Calculated properties

CuPb4S4Se4 (R3m), +2.4% biaxial strain in the (0001) plane, other dimensions held / PET-MAD-S 1.6 (machine-learned potential) / strain energy: 8.488 meV/atom / average in-plane stress (σxx + σyy)/2 (tensile > 0): 2.002 GPa
In4Ga3AlN8 (Pm), -1% biaxial strain in the (001) plane / PET-OMAD-S (machine-learned potential) / strain energy: 2.058 meV/atom / average in-plane stress (σxx + σyy)/2 (tensile > 0): -2.497 GPa
MgCuZn4O6 (P3m1), +3% biaxial strain in the (0001) plane, other dimensions held / MACE-MPA-0 (machine-learned potential) / strain energy: 18.95 meV/atom / average in-plane stress (σxx + σyy)/2 (tensile > 0): 7.662 GPa
S2Ti (P6_3/mmc), -1% uniaxial strain along [0001] / GFN1-xTB (tight binding) (remark: doubtful: it relaxed to a cell whose proportions differ from the given one's by over 8%) / strain energy: 0.486 meV/atom / uniaxial stress σ (positive in tension): -0.923 GPa
Al2Ga3InN6 (R3), +3% biaxial strain in the (0001) plane, other dimensions held / PET-OMAD-S (machine-learned potential) / strain energy: 26.67 meV/atom / average in-plane stress (σxx + σyy)/2 (tensile > 0): 11.43 GPa
SnWO5 (Pm), +3% shear strain between [001] and [010] / PBEsol (remark: doubtful: the cells may differ in a second way, such as a distortion that only some of them made, so their differences needn't come from the stated change) / strain energy: 0.374 meV/atom
Co3Fe4Ni (P4/mmm), +0.5% uniaxial strain along [110] / MACE-MPA-0 (machine-learned potential) / strain energy: 0.109 meV/atom / uniaxial stress σ (positive in tension): 0.585 GPa
I2K2Na2O (I4/mmm), +1.8% shear strain between [100] and [001] / r2SCAN / strain energy: 0.189 meV/atom / shear stress σs: 0.109 GPa
MoNbPt2 (Pm), -1% biaxial strain in the (001) plane / MACE-MPA-0 (machine-learned potential) / strain energy: 3.321 meV/atom / average in-plane stress (σxx + σyy)/2 (tensile > 0): -3.374 GPa
NiPt3Si4 (Pm), +3% biaxial strain in the (100) plane, other dimensions held / PBE (remark: doubtful) / strain energy: 29.04 meV/atom
CrMoSb4 (P2/m), -0.5% biaxial strain in the (001) plane / PET-OMat-S (machine-learned potential) / strain energy: 0.475 meV/atom / average in-plane stress (σxx + σyy)/2 (tensile > 0): -0.639 GPa
AsIn3Sb2 (Imm2), +2.25% biaxial strain in the (001) plane / PBE+rVV10L / strain energy: 5.566 meV/atom / average in-plane stress (σxx + σyy)/2 (tensile > 0): 1.166 GPa